First-principles data

Compound	System	Functional	Remark	Core-level Hf 4f7/2 binding-energy shift (relative to the substrate's own line) [eV]
bare monoclinic HfO2(001)	surface Hf atom (bonded to 4 O, and to N of the adsorbate; 0.6 Å below the adsorbate-free surface's top heavy atom) beside intact adsorbed SiMe3(NMe2), coverage 0.95 per nm²	PBEsol ΔSCF on r²SCAN+rVV10 geometries	its lab check passed, but had no case like this; the surface is metastable, as it has a lower form; a bond of the surface opens; less sure for a transition metal in a compound	0.04